Simulation summary

RuAl (ruthenium aluminide) in P2/m by WC -> mean density of states in a window of roughly ±0.4 eV centred on E_F 0.775 states/eV per atom
AlCo2Si in Fm-3m, under biaxial strain of +0.8% in the (110) plane by MACE-MPA-0 (machine-learned potential) (remark: without LO-TO splitting) -> highest-frequency Γ mode without LO–TO splitting 359 cm^-1
In2Al2N2PAs in Cm by PBEsol -> cell volume per atom 17.8 Å3/atom
ordered Cd0.5Mg0.5S0.25Se0.75 in P3m1 by LDA (remark: doubtful) -> average electronic part of the relative permittivity 5.847, static refractive index n(0) averaged over directions 2.418